Calculated properties

Within r²SCAN, Zn8NiP15 (P1) is found to have a lattice constant a of 7.229 Å, a lattice constant b of 7.560 Å and a lattice constant c of 8.841 Å.

Within HSE12s, manganese aluminum (Pm-3m, #221) is found to have a density of states within about 0.2 eV of the Fermi level of 0.273 states/eV per atom, a spin polarisation near the Fermi level of -56.10 % and a largest spin moment on one atom of 4.011 μB. When MnAl (τ, P4/mmm) is measured, the ordered moment is 1.94 μB (for Mn).

Within HSE12s, a neutral F self-interstitial in Rb2TcF6 (P-3m1, #164) (27-site supercell) (remark: doubtful: the average over energy may be far from the value at the Fermi level itself, and can even change the other way) is found to have a density of states within about 0.4 eV of the Fermi level of 0.296 states/eV per atom.

AlSiCN (P3m1) was studied in HSE06, where its theoretical widest gap near the Fermi level equals 4.416 eV and its theoretical gap between filled and empty levels equals 4.416 eV.